TiCoNiCu intermetallic, (110) film, thickness ≈ 8 Å, Ag substituted for the outermost Cu | DFT (PBEsol) | nearest-neighbor distance averaged over all atoms: 2.387 Å | geometric thickness (center to center of the outermost atoms): 7.443 Å | dNN between a substituted site and the rest of the film: 2.577 Å
LaNiSb (lanthanum nickel antimonide) [P6₃/mmc], (112̄0) surface, t_film = 10.9 Å | DFT (r2SCAN) | nearest-neighbor distance averaged over all atoms: 2.695 Å | vertical distance between the film's topmost and bottommost nuclei: 9.179 Å | minimum interatomic distance: 2.457 Å
SrAuZn₃ intermetallic [I4mm], (100) surface, t_film = 8.5 Å | DFT (r2SCAN) | nearest-neighbor distance averaged over all atoms: 2.690 Å | vertical distance between the film's topmost and bottommost nuclei: 6.506 Å | minimum interatomic distance: 2.542 Å
K₂ThAu₂Te₄ (potassium thorium gold telluride) [C2/m], (010) surface, t_film = 9.1 Å | hybrid DFT (HSE06) | nearest-neighbor distance averaged over all atoms: 2.860 Å | vertical distance between the film's topmost and bottommost nuclei: 7.779 Å | minimum interatomic distance: 2.589 Å
AgSnSb (silver tin antimonide) [F4̄3m], (110) surface, t_film = 11.9 Å | DFT (r2SCAN) | nearest-neighbor distance averaged over all atoms: 2.835 Å | vertical distance between the film's topmost and bottommost nuclei: 9.606 Å | minimum interatomic distance: 2.789 Å
BaCa3Ge2 [Pmc21], (110) surface, 8.6 Å film | hybrid DFT (HSE06) | nearest-neighbor distance averaged over all atoms: 3.053 Å | vertical distance between the film's topmost and bottommost nuclei: 7.909 Å | minimum interatomic distance: 2.964 Å
TiAl3-type VPd₃(100) slab, t_film = 7.6 Å | DFT (PBEsol) (remark: not the ground state) | nearest-neighbor distance averaged over all atoms: 2.576 Å | vertical distance between the film's topmost and bottommost nuclei: 5.787 Å | minimum interatomic distance: 2.542 Å
LaAgInGa [F-43m], (110) surface, 12.6 Å film | DFT (r2SCAN) | nearest-neighbor distance averaged over all atoms: 2.976 Å | vertical distance between the film's topmost and bottommost nuclei: 11.02 Å | minimum interatomic distance: 2.824 Å